DFT results

[HSE06 hybrid DFT] PtRb₂Te₂ [C2/m], Li incorporated on the Pt sublattice, substitution level 1/7 (remark: doubtful): net μ_spin per cell = 1 Bohr magnetons
[v2-sregTM] AgY₅Se₂S₂ [C2/m]: calculated energy gap = 0.00 eV